Computed values

Q: What does RPBE give for a single W adatom on a coherently strained Ag bilayer on a substrate of Pt(111) (remark: the same calculation in r2SCAN+rVV10 missed its lab check on metal adatoms; the added element's arrangement is assumed)?
A: The adsorption energy from the free atom (negative if bound) is -1.910 eV.

Task: estimate the rev-vdW-DF2 result for one Nb atom adsorbed on the (0001) face of Ru whose fcc hollows are saturated with H (remark: the same calculation in r2SCAN+rVV10 missed its lab check on metal adatoms; the adatom is metastable, as it's lower once it enters or rearranges the surface).
Answer: adsorption energy from the free atom (negative if bound) -5.357 eV

Q: What does r2SCAN+rVV10 give for a single Ru adatom on Cu(111) with Ru in a quarter of its top layer (remark: this method missed its lab check on metal adatoms; a lower site may have been missed; the adatom is metastable, as it's lower once it enters or rearranges the surface; functionals disagree on its spin; the slab's magnetism may be an artefact; the added element's arrangement is assumed)?
A: The adsorption energy from the free atom (negative if bound) is -4.281 eV.

Task: estimate the r2SCAN+rVV10 result for an isolated Ti adatom on Au(111) under 1.5% biaxial tensile strain (remark: this method missed its lab check on metal adatoms).
Answer: adsorption energy from the free atom (negative if bound) -3.751 eV

Q: What does RPBE give for a single Ga adatom on Al(100) (remark: the same calculation in r2SCAN+rVV10 missed its lab check on metal adatoms)?
A: The adsorption energy from the free atom (negative if bound) is -2.439 eV.

Task: estimate the PBEsol result for a single Sb adatom on W(100) (remark: not checked against measurements).
Answer: adsorption energy from the free atom (negative if bound) -5.723 eV

Q: What does rev-vdW-DF2 give for an individual Na adatom on the bare Ta-terminated (0001) face of θ-phase TaN (remark: the same calculation in r2SCAN+rVV10 missed its lab check on metal adatoms)?
A: The adsorption energy from the free atom (negative if bound) is -2.286 eV.

Task: estimate the RPBE result for a single C adatom on Zr(0001) (remark: not checked against measurements; the adatom is metastable, as it's lower once it enters or rearranges the surface; the program warned about an electronic state; the slab's magnetism may be an artefact).
Answer: adsorption energy from the free atom (negative if bound) -7.839 eV

Q: What does r2SCAN+rVV10 give for a lone Ta ad-atom on Ir(100) (remark: this method missed its lab check on metal adatoms)?
A: The adsorption energy from the free atom (negative if bound) is -9.495 eV.

Q: What does PBEsol give for a single Co adatom on Mo(110) with Ti in a quarter of its top layer (remark: the same calculation in r2SCAN+rVV10 missed its lab check on metal adatoms; functionals disagree on its spin; the added element's arrangement is assumed)?
A: The adsorption energy from the free atom (negative if bound) is -5.225 eV.

Task: estimate the RPBE result for a single Ag adatom on Ta(110) with both in-plane lattice constants reduced by 3% (remark: the same calculation in r2SCAN+rVV10 missed its lab check on metal adatoms).
Answer: adsorption energy from the free atom (negative if bound) -2.641 eV

Q: What does PBEsol give for S/InAs(110) (single adatom, bare surface) (remark: not checked against measurements)?
A: The adsorption energy from the free atom (negative if bound) is -3.424 eV.